DFT results

formula; case; theory; remark; result
(0001) surface of β-Si3N4 with 6.0 NH2 nm⁻² and 6.0 NH nm⁻²; "etch step (*N)SiF3 + H2O(g) → *NH + SiF3(OH)(g) (H2O breaking the last Si-N back bond; once the site has reacted with 2 HF; the site also has a dative bond), simulation cell with a 1.50 nm² cross-section parallel to the surface"; HSE06-D3(BJ)//r2SCAN+rVV10; "r2SCAN+rVV10 missed its lab check on barriers; the reference surface relaxed to a lower form"; "activation barrier (from the adsorbed state) 1.18 eV; transition-state energy (relative to the separated reactants) 0.66 eV; reverse barrier (from the adsorbed products) 1.63 eV"
amorphous SiO2 with 4.1 OH per nm²; "etch step (*O)2SiF2 + NH3(g) → (*O)SiF2(NH2) + *OH (NH3 breaking the Si-O back bond; once the site has reacted with 1 HF), at the Si that starts bonded to F at 1.57, F at 1.58, O at 1.59 and O at 1.61 Å, whose 1.59 Å bond breaks, 1.45 nm² cell"; r2SCAN+rVV10; "this method missed its lab check on barriers; a higher saddle may lie on the way; one patch of a glass that a learned potential made; one site of one small amorphous model; other bonds change too; the saddle covers only part of the step; the surface is metastable, as it has a lower form"; "activation barrier (from the adsorbed state) 1.38 eV; transition-state energy (relative to the separated reactants) 0.57 eV; reverse barrier 0.60 eV"
Si(100)-(2×1), with one Cl on each dimer atom; reaction GeH4 → GeH3* + H* (opening one of the surface's Si-Si bonds), 1.18 nm² cell; rev-vdW-DF2//r2SCAN+rVV10; "r2SCAN+rVV10 missed its lab check on barriers; an approximate top, which may be no true saddle"; "activation barrier (from the adsorbed state) 1.99 eV; transition-state energy (relative to the separated reactants) 1.86 eV"
bare TiN(100); "reaction RuCp2 → C10H9Ru* + H* (by C-H scission, with the H going to the surface's N; RuCp2 = bis(cyclopentadienyl)ruthenium) at a full inhibitor layer of aniline (bound by aniline → C6H6N* + ½ H2; 4.5 per nm²), 1.78 nm² cell"; rev-vdW-DF2//r2SCAN+rVV10; "not checked against measurements; from a constrained structure, not a true saddle; its electronic state is in doubt"; activation barrier (from the adsorbed state) 4.92 eV
H-terminated Si(110) except at the reaction site; "reaction Ge2H5* → GeH* + GeH4(g) (elimination from an adsorbed fragment; the group's GeH3 leaves with one of its own H atoms) at two bonded surface atoms (Ge-Ge2H5 and Ge-H), cell cross-section 1.25 nm² parallel to the surface"; ωB97M-V//r2SCAN+rVV10; "not checked against measurements; the products lie above the transition state; the saddle covers only part of the step"; "activation barrier 1.56 eV; overall barrier (largest rise from any state to a later one, desorption included) 1.64 eV"
amorphous HfO2 with 6.7 OH/nm²; "reaction O-H* + Hf(OtBu)4 → O-Hf(OtBu)3* + tBuOH (Hf(OtBu)4 = tetrakis(tert-butoxo)hafnium) at a full inhibitor layer of trimethoxy(propyl)silane (bound by Si(nPr)(OMe)3 + H* → SiC5H13O2* + CH4O; 2.5 per nm²), cell footprint 1.19 nm²"; rev-vdW-DF2//r2SCAN+rVV10; "not checked against measurements; crowded by its periodic images; from a constrained structure, not a true saddle; one patch of a glass that a learned potential made"; activation barrier (from the adsorbed state) 4.83 eV
hydroxylated wurtzite ZnO(10-10), with 3.0 terminal OH, 3.0 bridging OH and 3.0 H2O per nm²; reaction O-H* + SiMe3(NMe2) → O-SiMe3* + HNMe2 (first ligand exchange), cell cross-section 1.34 nm² parallel to the surface; HSE06-D3(BJ)//r2SCAN+rVV10; r2SCAN+rVV10 missed its lab check on barriers; "activation barrier (from the adsorbed state) 0.70 eV; transition-state energy (relative to the separated reactants) -0.06 eV; reverse barrier (from the adsorbed products) 0.82 eV; overall barrier (largest rise from any state to a later one, desorption included) 0.70 eV"
bare (110) face of tungsten; "reaction [C2H3O2]* + MoCl5 → Cl* + [C2H3O2]MoCl4* at a full inhibitor layer of acetic acid (bound by AcOH → C2H3O2* + ½ H2; 7.4 per nm²), cell footprint 1.48 nm²"; r2SCAN+rVV10; "not checked against measurements; the adsorbed precursor is ionized, so this holds only at about one per cell"; activation barrier (from the adsorbed state) 2.88 eV